Relaxed structures from a DFT study of CH3C(O)CHC(CH2)O adsorbed on Al-terminated NiAl(100)

They can include metastable forms and reference structures, such as a clean host or a free molecule. Learned potentials proposed many of the starting structures, and made any amorphous part.

A slab (Al48C5H6Ni36O2), relaxed in rev-vdW-DF2 with the first 48 atoms held:
97
Lattice="10.3862 0 0 -3.9947 9.5872 0 0 0 25" pbc="T T F"
Al 1.997 0.4 6
Al 5.992 1.198 6
Al -0.399 1.997 6
Al 3.595 2.796 6
Al 7.59 3.595 6
Al 1.198 4.394 6
Al 5.193 5.193 6
Al -1.198 5.992 6
Al 2.796 6.791 6
Al 6.791 7.59 6
Al 0.399 8.389 6
Al 4.394 9.188 6
Ni 0 0 7.44
Ni 3.995 0.799 7.44
Ni 7.989 1.598 7.44
Ni 1.598 2.397 7.44
Ni 5.593 3.196 7.44
Ni -0.799 3.995 7.44
Ni 3.196 4.794 7.44
Ni 7.19 5.593 7.44
Ni 0.799 6.392 7.44
Ni 4.794 7.19 7.44
Ni -1.598 7.989 7.44
Ni 2.397 8.788 7.44
Al 1.997 0.4 8.881
Al 5.992 1.198 8.881
Al -0.399 1.997 8.881
Al 3.595 2.796 8.881
Al 7.59 3.595 8.881
Al 1.198 4.394 8.881
Al 5.193 5.193 8.881
Al -1.198 5.992 8.881
Al 2.796 6.791 8.881
Al 6.791 7.59 8.881
Al 0.399 8.389 8.881
Al 4.394 9.188 8.881
Ni 0 0 10.321
Ni 3.995 0.799 10.321
Ni 7.989 1.598 10.321
Ni 1.598 2.397 10.321
Ni 5.593 3.196 10.321
Ni -0.799 3.995 10.321
Ni 3.196 4.794 10.321
Ni 7.19 5.593 10.321
Ni 0.799 6.392 10.321
Ni 4.794 7.19 10.321
Ni -1.598 7.989 10.321
Ni 2.397 8.788 10.321
Al 5.155 5.181 11.745
Al 6.802 7.632 11.729
Al 1.996 0.365 11.755
Al 6.002 1.191 11.789
Al -0.407 1.997 11.766
Al 3.616 2.801 11.75
Al 7.596 3.58 11.755
Al 1.206 4.415 11.783
Al -1.164 6 11.771
Al 2.758 6.787 11.789
Al 0.414 8.357 11.812
Al 4.379 9.216 11.779
Ni 7.139 5.633 13.021
Ni 1.639 2.364 13.116
Ni 4.8 7.199 13.132
Ni 3.965 0.793 13.17
Ni -0.794 4.009 13.216
Ni 10.36 0.015 13.278
Ni 5.625 3.231 13.266
Ni 3.205 4.79 13.282
Ni -1.574 7.922 13.338
Ni 2.442 8.771 13.343
Ni 8.001 1.63 13.35
Ni 0.76 6.34 13.486
Al 6.764 7.595 14.536
Al 1.996 0.406 14.586
Al 5.931 1.227 14.616
Al -0.319 2.038 14.603
Al 3.585 2.764 14.59
Al 7.612 3.644 14.599
Al 1.217 4.285 14.643
Al 2.853 6.767 14.646
Al 5.197 5.167 14.699
Al -1.348 5.91 14.664
Al 0.404 8.436 14.662
Al 4.412 9.251 14.695
O 7.895 4.976 15.92
O 4.038 6.449 16.118
C 6.487 5.359 16.334
C 6.329 6.859 16.527
C 4.966 7.319 16.553
C 4.559 8.683 16.735
H 3.545 8.798 17.138
H 7.005 7.377 17.228
H 5.296 9.319 17.238
H 6.313 3.478 17.415
C 6.209 4.562 17.595
H 5.179 4.745 17.938
H 6.906 4.843 18.406

A slab (Al48C5H6Ni36O2), relaxed in rev-vdW-DF2 with the first 48 atoms held:
97
Lattice="10.3862 0 0 -3.9947 9.5872 0 0 0 25" pbc="T T F"
Al 1.997 0.4 6
Al 5.992 1.198 6
Al -0.399 1.997 6
Al 3.595 2.796 6
Al 7.59 3.595 6
Al 1.198 4.394 6
Al 5.193 5.193 6
Al -1.198 5.992 6
Al 2.796 6.791 6
Al 6.791 7.59 6
Al 0.399 8.389 6
Al 4.394 9.188 6
Ni 0 0 7.44
Ni 3.995 0.799 7.44
Ni 7.989 1.598 7.44
Ni 1.598 2.397 7.44
Ni 5.593 3.196 7.44
Ni -0.799 3.995 7.44
Ni 3.196 4.794 7.44
Ni 7.19 5.593 7.44
Ni 0.799 6.392 7.44
Ni 4.794 7.19 7.44
Ni -1.598 7.989 7.44
Ni 2.397 8.788 7.44
Al 1.997 0.4 8.881
Al 5.992 1.198 8.881
Al -0.399 1.997 8.881
Al 3.595 2.796 8.881
Al 7.59 3.595 8.881
Al 1.198 4.394 8.881
Al 5.193 5.193 8.881
Al -1.198 5.992 8.881
Al 2.796 6.791 8.881
Al 6.791 7.59 8.881
Al 0.399 8.389 8.881
Al 4.394 9.188 8.881
Ni 0 0 10.321
Ni 3.995 0.799 10.321
Ni 7.989 1.598 10.321
Ni 1.598 2.397 10.321
Ni 5.593 3.196 10.321
Ni -0.799 3.995 10.321
Ni 3.196 4.794 10.321
Ni 7.19 5.593 10.321
Ni 0.799 6.392 10.321
Ni 4.794 7.19 10.321
Ni -1.598 7.989 10.321
Ni 2.397 8.788 10.321
Al 1.993 0.441 11.734
Al 5.216 5.201 11.749
Al 6.754 7.576 11.739
Al 6.003 1.17 11.811
Al -0.42 2.02 11.786
Al 3.593 2.769 11.752
Al 7.61 3.57 11.793
Al 1.19 4.402 11.768
Al -1.18 5.97 11.751
Al 2.8 6.817 11.786
Al 0.44 8.404 11.77
Al 4.348 9.184 11.803
Ni -1.633 8.022 12.998
Ni 3.239 4.78 13.12
Ni 5.569 3.195 13.161
Ni 7.254 5.584 13.234
Ni 0.796 6.431 13.236
Ni 6.363 9.586 13.161
Ni 3.989 0.742 13.33
Ni 1.572 2.43 13.258
Ni 4.793 7.185 13.294
Ni 8.024 1.551 13.384
Ni -0.772 4.023 13.377
Ni 2.362 8.763 13.484
Al 1.939 0.409 14.534
Al 3.591 2.817 14.577
Al 7.534 3.606 14.627
Al 1.29 4.45 14.604
Al 5.201 5.163 14.58
Al -1.177 6.045 14.611
Al 2.806 6.703 14.647
Al 6.844 7.53 14.581
Al 5.963 1.255 14.657
Al -0.369 2.07 14.698
Al 0.222 8.328 14.673
Al 4.469 9.13 14.723
O -0.996 7.423 15.911
C -2.431 7.814 16.343
O -0.009 1.633 16.453
C -2.555 9.33 16.464
C 0.101 0.321 16.615
C 5.256 9.188 16.722
H 2.164 0.264 17.122
H 5.288 8.169 17.115
H 8.463 0.216 17.179
H 7.843 5.939 17.441
C -2.628 7.023 17.622
H 6.768 7.207 18.06
H -1.867 7.307 18.371
